DFT results

1. an isolated pair of neutral Ti and Cs atoms, lowest electronic state found, spin-unrestricted: scalar-relativistic r2SCAN expectation value of S² (2.2 Å apart) 3.84, expectation value of S² (2.4 Å apart) 3.85, expectation value of S² (2.6 Å apart) 3.83, expectation value of S² (2.8 Å apart) 3.83
2. amorphous InGaZnO_x (In/Ga/Zn molar ratio 10/1/1), O atom (of a hydroxyl; neighbours Ga at 1.95 Å (which has 4 O), In at 2.40 Å (6 O), In at 2.58 Å (6 O); H at 0.989 Å; 0.99 Å from the defect) at interstitial H (charge -1; as a hydroxyl; nearest metals Ga at 2.4 Å, In at 2.8 Å, In at 3.0 Å, In at 3.1 Å and In at 3.1 Å): LAK on r2SCAN geometries (remark: such values missed their lab check; a learned potential made the glass; metals trap two of the electrons, and in HSE06 such forms are almost never as stable as charge +1; includes a lasting rearrangement of the glass) quadrupole coupling C_Q of ¹⁷O 6.48 MHz, field-gradient asymmetry η 0.82
3. gas-phase reaction YCp2(NEtMe) → YCp2 + NEtMe: a collision-limit estimate on CCSD(T)//PBE0-D3(BJ) (remark: not checked against measurements; the program warned about an electronic state) log10 of an upper bound on the high-pressure rate constant in s⁻¹ (200 °C) -19.2, log10 of an upper bound on the high-pressure rate constant in s⁻¹ (300 °C) -12.3, log10 of an upper bound on the high-pressure rate constant in s⁻¹ (400 °C) -7.5
4. tetragonal (P42/nmc) Hf0.5Zr0.5O2 with Y on 6.25% of the cation sites and compensating vacancies on 1.56% of the O sites, clamped to the polar phase's (001) plane at +1% biaxial strain, in its own lowest orientation, one quasi-random Hf15Zr15Y2O63 cell: r2SCAN+rVV10 (remark: the tetragonal cell is distorted, and is tetragonal only on average) mean Bader charge of Y 2.26 e, mean Bader charge of Hf 2.73 e, mean Bader charge of Zr 2.69 e, mean Bader charge of O -1.36 e
5. gaseous Se(NMe2)2⁻, doublet, anion of: bis(dimethylamido)selenium: ωB97X-D3(BJ) (remark: the ion is at best metastable) Hirshfeld charge on the Se atom -0.17 e, Hirshfeld charge on each dimethylamido ligand -0.42 e, Hirshfeld spin population on the Se atom 0.43, Hirshfeld spin population on each dimethylamido ligand 0.29
6. interstitial H at the coincidence interface of C54 TiSi2(001) with Si-terminated 3C-SiC(111), 0.59 nm² per solute atom, 3:7 coincidence of surface unit cells, 10.7° in-plane rotation, strain in SiC of 1.6% and 1%, a-axis shortest and c-axis longest: RPBE (remark: the same calculation in r2SCAN missed its lab check; an idealized interface, with no sites tried inside the SiC) Rice-Wang change in the work of separation per solute atom (negative if embrittling) (solute on the TiSi2 fracture surface) -0.46 eV
7. the aqueous conversion of [Hf(C3H6NO2)(OH)3(H2O)] (distorted octahedral, singlet, ligand bound by 1 amine N and 1 carboxyl O) to [Hf(C3H6NO2)(OH)3(H2O)2] (capped trigonal prismatic, singlet, ligand bound by 1 amine N and 1 carboxyl O), balanced by liquid water; ligand, in any protonation state: L-alaninate: PBE0-D3(BJ)/SMD//B3LYP-D4 with no outer waters (remark: not checked against measurements) standard Gibbs energy change at 25 °C 34.2 kJ/mol
8. B3-type Al₀.₆₇Sc₀.₃₃N with Lu at 4.17% cation-site occupancy, fully relaxed, single Al₃₀Sc₁₆Lu₂N₄₈ SQS: r2SCAN+rVV10 mean Bader charge of Al 2.48 e, mean Bader charge of Sc 1.86 e, mean Bader charge of Lu 1.90 e, mean Bader charge of N -2.25 e
9. gaseous GaMe(OH2), name: aqua(methyl)gallium: CCSD(T)//ωB97X-D3(BJ) (remark: not checked against measurements; more diffuse functions might bind the anion more; the ion is at best metastable; a dipole-bound anion wouldn't show in this basis) adiabatic electron affinity (the anion is in loosely held pieces) 0.05 eV
10. polar orthorhombic (Pca21) Hf0.5Zr0.5O2 with Al on 6.25% of the cation sites and compensating vacancies on 1.56% of the O sites, (001) film at -3% biaxial strain, one quasi-random Hf15Zr15Al2O63 cell, uniform polarization reversal through the tetragonal structure: DFT (LDA) (remark: not checked against measurements) switching barrier 66.3 meV per formula unit, energy of the reversed state relative to the start, with the dopants left in place 43.8 meV per formula unit, spontaneous polarization (half the charge switched along c) 55.5 μC/cm²
11. monoclinic InGaZnO₄ (P2/m), Mn incorporated on the Ga sublattice (MnGa), cation-ordered cell, minimum-energy defect configuration for every charge state: hybrid DFT (HSE06) (remark: the supercell may bias an open shell's anisotropy; not checked against measurements) transition level above the valence band top at a hydrostatic volume change of -1.5% (0/-1) 2.955 eV, transition level above the valence band top at a hydrostatic volume change of +1.5% (0/-1) 2.801 eV, transition level above the valence band top at -2% biaxial strain in the (001) plane (0/-1) 2.955 eV, transition level above the valence band top at -1% strain under uniaxial stress along [100] (0/-1) 2.873 eV, transition level above the valence band top at +1% strain under uniaxial stress along [100] (0/-1) 2.885 eV
12. intermediate complex in the ligand exchange AlF₃ + Al(CH₃)₃ → Al(CH₃)F₂ + Al(CH₃)₂F in the gas phase, spin singlet, original and newly formed bonds coexisting: ωB97X-D3(BJ) Al-F distance (bond that the reaction forms) 1.84 Å, Al-F Mayer bond order (bond that the reaction forms) 0.53
13. tetragonal (P42/nmc) Hf₀.₅Zr₀.₅O₂:Sc with Sc at a cation-site fraction of 6.25% and compensating V_O at an O-site fraction of 1.56%, Hf₁₅Zr₁₅Sc₂O₆₃ SQS supercell, one configuration, matched to the polar phase's (111) plane at +3% biaxial strain, own lowest-energy orientation: DFT (PBEsol) (remark: not checked against measurements; the tetragonal cell is distorted, and is tetragonal only on average) shortest edge of the pseudocubic cell 5.088 Å, middle edge of the pseudocubic cell 5.130 Å, longest edge of the pseudocubic cell 5.215 Å
14. the gas-phase dissociation TiCl(OH)3⁻ → TiCl(OH)2 + OH⁻: ωB97M-V//ωB97X-D3(BJ) (remark: not checked against measurements) dissociation energy at 0 K 3.85 eV
15. c-Si, substitutional Zr impurity (ZrSi), 1 x 10^20 uncharged defects per cm³, zirconium relaxed away from the ideal site: r2SCAN + T-matrix and Boltzmann transport (remark: this method missed its lab check) mean phonon-defect scattering rate from the force-constant change alone (1 THz) 0.22 ns⁻¹, mean phonon-defect scattering rate from the force-constant change alone (1.5 THz) 1.2 ns⁻¹, mean phonon-defect scattering rate from the force-constant change alone (2 THz) 4.4 ns⁻¹, mean phonon-defect scattering rate from the force-constant change alone (3 THz) 58 ns⁻¹, mean phonon-defect scattering rate from the force-constant change alone (4 THz) 180 ns⁻¹, mean phonon-defect scattering rate from the force-constant change alone (6 THz) 120 ns⁻¹
16. exchange reaction NbCl₅(g) + BH₃(g) → NbHCl₄(g) + BH₂Cl(g): ωB97X-D3(BJ) Nb-Cl distance (reacting bond in the first reactant) 2.30 Å, Nb-Cl Mayer bond order (reacting bond in the first reactant) 1.13, Hirshfeld charge on the Nb in the first reactant 0.74 e, B-H distance (reacting bond in the second reactant) 1.20 Å, B-H Mayer bond order (reacting bond in the second reactant) 0.98, Hirshfeld charge on the B in the second reactant 0.18 e
17. (112̄0)-plane 180° domain wall of wz-Al₀.₀₈₃Ga₀.₉₁₇N, armchair inversion domain boundary, single random configuration of 240 sites: r2SCAN+rVV10 lattice constant a (of a single domain) 3.170 Å, lattice constant c (of a single domain) 5.160 Å
18. tetragonal MoSi₂ (I4/mmm), freestanding [100]-oriented nanowire, 1.06 nm in diameter,, 21 atoms per unit cell, composition Mo₇Si₁₄, T = 300 K, transport along the wire axis: PBEsol + non-self-consistent spin-orbit coupling on rescaled r2SCAN geometries (remark: not checked against measurements; functionals differ widely on its moments; its moments gain little, and may vanish with more k-points) ballistic conductance (Fermi level shifted by -0.2 eV) 7.41 G₀, ballistic conductance (Fermi level shifted by -0.1 eV) 7.39 G₀, ballistic conductance (Fermi level shifted by +0.1 eV) 5.41 G₀, ballistic conductance (Fermi level shifted by +0.2 eV) 5.66 G₀
19. bulk ZrF₄ crystal (C2/c), etch reaction ZrF4(s) + HNMe2(g) → ZrF3(NMe2)(g) + HF(g): RPBE//r2SCAN+rVV10 (remark: only r2SCAN+rVV10 has a lab check's verdict) overall reaction energy per atom removed 1.57 eV
20. monoclinic (P21/c) ZrO2 with Ga on 3.12% of the cation sites and F on 1.56% of the anion sites, stress-free, one quasi-random Zr31GaO63F cell: DFT (LDA) (remark: not checked against measurements) mean optical permittivity 5.24
21. bare copper(111), reaction MoCl5 → MoCl4* + Cl* at a full inhibitor layer of ethanol (bound by EtOH → C2H5O* + ½ H2; 4.7 per nm²), supercell area of 1.48 nm²: r2SCAN+rVV10 (remark: not checked against measurements; the inhibitors move aside, over an unknown barrier) reaction energy (from the separated reactants to the adsorbed products) -2.84 eV
22. β-Si3N4(0001) with 6.0 NH2 and 6.0 NH per nm², band of the twist of NH2 bonded to two Si (mixed with the Mo-N stretch of N bonded to Mo and Si; one mode per cell) at the reacting site after the step N-H* + MoCl5 → N-MoCl4* + HCl, 1.5 nm² cell: r2SCAN+rVV10 (remark: such values missed their lab check in r2SCAN+rVV10; the product may have lower forms) harmonic wavenumber 1135 cm-1
23. gaseous NHCl2, name: dichloroamine: PBE0-D3(BJ)//ωB97X-D3(BJ) (remark: not checked against measurements) adiabatic ionization energy 9.34 eV, adiabatic electron affinity (the anion is in loosely held pieces) 2.32 eV, anion vertical detachment energy (the anion is in loosely held pieces) 4.14 eV
24. Cu substitutional at the Ga site of freestanding single-layer GaS: hybrid DFT (HSE06) (remark: such sites, shapes and spins missed their lab check) net spin moment (charge -2) 0.0 μB, distance from the Cu atom to its nearest neighbour, S (charge -2) 2.35 Å, Bader charge of the Cu atom (charge -2) 0.28 e